alpha-Ti [P63/mmc] / r2SCAN / mean density of states in a window of roughly ±0.4 eV centred on E_F: 1.063 states/eV per atom
Hf4CN3 [R-3m], neutral Hf vacancy (next to 6 N), 32-atom cell / optB88-vdW / mean density of states in a window of roughly ±0.4 eV centred on E_F: 0.233 states/eV per atom